DFT results

first transition state for Hf–O bond cleavage in Hf(OH)3-OHf(OH)3 (HfO2 cluster model) by H3PO4 in water, no further explicit waters, etchant at 1 mol/L, a path on which the metal first binds the new group; at this point: Hf-O forms by ωB97M-V/SMD//B3LYP-D4 => Hf-O Wiberg bond order (bond to the leaving group) 0.86, IAO atomic charge at the Hf centre 1.86 e, leaving-oxygen IAO charge -0.84 e, forming-bond Hf–O Wiberg index 0.07
the third transition state in the aqueous cleavage of the Hf-O bond of Hf(OH)3-OSi(OH)3 (a cluster model of a silicate of Hf) by HF, 3 further explicit waters, etchant at 1 mol/L, a path on which the metal first binds the new group; at this point: Hf-O breaks by ωB97M-V/SMD//B3LYP-D4 => Hf-O Wiberg bond order (bond to the leaving group) 0.14